According to DD-PBE0, Cl_O in amorphous In-Ga-Zn-O (In:Ga:Zn = 5:1:6) (Fermi level at the CB minimum, reservoirs ½Cl2 and ½O2) (remark: a learned potential made the glass; not checked against measurements; some sites trap no further electrons) has a formation energy spread (1σ) over sites at charge +1 of 0.38 eV.
At the HSE06 (relaxed in HSE06) level, H interstitial in low-density amorphous InGaZnO4 (4.75 g/cm³) (EF − E_CBM = 0, Δμ = 0 with respect to ½H2) (remark: a learned potential made the glass; not checked against measurements; some of its traps are shallow in r2SCAN, and may ionise in a larger cell) shows a formation energy spread (1σ) over sites at charge -1 of 0.35 eV.
According to HSE06, H_O in a-GaZnO (Ga:Zn = 2:1) (Fermi level at the CB minimum, reservoirs ½O2 and ½H2) (remark: a learned potential made the glass; not checked against measurements; some of its traps are shallow in r2SCAN, and may ionise in a larger cell) has a formation energy spread (1σ) over sites at charge -1 of 0.46 eV.
According to HSE06, Cl_i defect in amorphous In-Ga-Zn oxide, cation ratio In:Ga:Zn = 2:1:2 (EF − E_CBM = 0, Δμ = 0 with respect to ½Cl2) (remark: a learned potential made the glass; not checked against measurements) has a formation energy spread (1σ) over sites at charge -1 of 0.46 eV.
At the HISS level, amorphous In2O3 with one O atom replaced by N (Fermi level at the CB minimum, reservoirs ½N2 and ½O2) (remark: a learned potential made the glass; not checked against measurements, and a related check on crystals missed) shows a formation energy spread (1σ) over sites at charge +1 of 0.46 eV and a formation energy spread (1σ) over sites at charge -1 of 0.29 eV.
At the HISS level, fluorine substituting for oxygen in amorphous indium zinc oxide with In:Zn = 1:5 (Fermi level at the CB minimum, reservoirs ½F2 and ½O2) (remark: a learned potential made the glass; not checked against measurements; some of its traps are shallow in r2SCAN, and may ionise in a larger cell) shows a formation energy spread (1σ) over sites at charge -1 of 0.64 eV.
According to DD-PBE0, interstitial H in amorphous In-Zn-O with an In/Zn atomic ratio of 1/3 (EF − E_CBM = 0, Δμ = 0 with respect to ½H2) (remark: a learned potential made the glass; not checked against measurements; some of its traps are shallow in r2SCAN, and may ionise in a larger cell) has a formation energy spread (1σ) over sites at charge -1 of 0.38 eV and an intersite standard deviation of the energy of formation at charge -1 (hydride centres only at charge -1) of 0.22 eV.
At the HISS level, H_i defect in amorphous In-Ga-Zn oxide, cation ratio In:Ga:Zn = 10:1:1 (EF − E_CBM = 0, Δμ = 0 with respect to ½H2) (remark: a learned potential made the glass; not checked against measurements) shows a formation energy spread (1σ) over sites at charge +1 of 0.33 eV and an intersite standard deviation of the energy of formation at charge -1 (hydride centres only at charge -1) of 0.47 eV.
According to HSE06 (relaxed in HSE06), amorphous Ga2O3 with one O atom replaced by Cl (Fermi level at the CB minimum, reservoirs ½Cl2 and ½O2) (remark: a learned potential made the glass; not checked against measurements) has a formation energy spread (1σ) over sites at charge +1 of 0.51 eV and a formation energy spread (1σ) over sites at charge -1 of 0.62 eV.
According to HSE06 (relaxed in HSE06), F on O's site in amorphous In-Ga-Zn oxide (In:Ga:Zn = 1:1:4) (Fermi level at the conduction band minimum, against ½F2 and ½O2) (remark: a learned potential made the glass; not checked against measurements) has a formation energy spread (1σ) over sites at charge +1 of 0.30 eV.
According to HSE06, an O vacancy binding two H atoms in amorphous In-Ga-Zn-O (In:Ga:Zn = 1:2:1) (Fermi level at the CB minimum, reservoirs ½O2 and ½H2) (remark: a learned potential made the glass; not checked against measurements) has a formation energy spread (1σ) over sites at charge +2 of 0.32 eV and a formation energy spread (1σ) over sites at charge 0 of 0.32 eV.
According to HSE06, chlorine substituting for oxygen in amorphous indium zinc oxide with In:Zn = 1:1 (Fermi level at the CB minimum, reservoirs ½Cl2 and ½O2) (remark: a learned potential made the glass; not checked against measurements; the sites that gave a value needn't be typical; some sites trap no further electrons; some of its traps are shallow in r2SCAN, and may ionise in a larger cell) has a formation energy spread (1σ) over sites at charge -1 of 0.81 eV.
At the DD-PBE0 level, interstitial F in amorphous Ga-Zn-O with an Ga/Zn atomic ratio of 1/5 (EF − E_CBM = 0, Δμ = 0 with respect to ½F2) (remark: a learned potential made the glass; not checked against measurements) shows a formation energy spread (1σ) over sites at charge -1 of 0.25 eV.